Calculated properties

With PBEsol+DMFT, we obtain for a (001)-oriented surface of CoIr$_2$ (space group C2/m, #12) (12.0 Å film) a maximum long-time d-shell magnetic moment in the paramagnetic phase of 1.029 μ_B, an instantaneous d-shell moment (maximum over sites) of 1.734 μ_B and a quasiparticle mass renormalisation of 1.818.
Calculations on HfTeH$_2$ (space group R3m, #160) with SevenNet-l3i5 (machine-learned potential) yield a G$_H$ of 30.86 GPa, a modulus of elasticity (Hill average) of 81.63 GPa, an elastic stiffness coefficient c$_{11}$ of 137.2 GPa, an elastic stiffness coefficient c$_{12}$ of 77.89 GPa, an elastic stiffness coefficient c$_{13}$ of 58.63 GPa and an elastic stiffness coefficient c$_{33}$ of 75.36 GPa.
Calculations on Mo$_6$TaNb$_2$ (space group C2/m, #12) with HSE06 (remark: doubtful: it includes the strain energy of another functional's geometry) yield a formation energy per atom of -0.1 eV/atom.
Calculations on InSb$_3$S$_6$ (space group Cmc2$_1$, #36) with HSE06+D3 yield a computed E$_g$^dir of 2.089 eV.
Calculations on a (101)-oriented surface of Co$_2$Fe$_6$N (space group I4/mmm, #139) (16.5 Å film) with HSE06 yield a WF of 4.6 eV.
Calculations on a Sb atom occupying an Al lattice site (site 1 of 3) in Al$_5$W (space group P6$_3$22, #182) (1 in 30) with r2SCAN yield a substitution energy E$_{sub}$ of 2.1 eV.
With r2SCAN, we obtain for Cs2TaBrCl3I2 (space group Fmm2) (remark: doubtful: a missing or small moment may come from starting with too little spin, or none) a computed bandgap of 0.0 eV.
Calculations on a (10$\bar{1}$0)-oriented surface of Ga$_2$PtMg$_6$ (space group P$\bar{6}$2m, #189) (13.4 Å film) with PBEsol yield a WF of 3.9 eV.
Calculations on IrRu (space group P$\bar{3}$m1, #164) with r2SCAN+rVV10 yield a computed bandgap of 0.0 eV.
Calculations on a (110) film of Hf3RhCu2 (about 9 Å thick ({110} on the underlying cubic axes), with Ni for the outermost Cu) with rev-vdW-DF2 yield a N(E) within ~0.2 eV of E$_F$ of 0.852 states/eV per atom.
Calculations on Mg2MnCoNi4N2 (space group I4/mmm) with SevenNet-0 (machine-learned potential) (remark: not the ground state) yield a bulk modulus K of 141 GPa.
With r2SCAN, we obtain for Al$_2$Ga$_2$NP$_3$ (space group Cm, #8) a volume of 17 Å³ per atom.
With SOGGA, we obtain for a neutral Li interstitial in Ta2Pt2Se5Te3 (space group P3m1) (36-atom cell) a N(E) within ~0.4 eV of E$_F$ of 0.408 states/eV per atom.
With MS-PBEl, we obtain for rhombohedral LaAlO3 (space group R-3c) a computed widest gap in the density of states around E$_F$ of 4.185 eV and a computed electronic gap between occupied and empty levels of 4.185 eV. As measured, LaAlO3 (R-3c) has a band gap of 5.6 eV (perovskite).
With HSE06, we obtain for Zn4Sn3SiP8 (space group C2) a computed bandgap of 1.9 eV.
With sX-LDA, we obtain for a (001)-oriented surface of ZrF$_4$ (space group P2$_1$/c, #14) (3.8 Å film) a computed bandgap of 7.1 eV.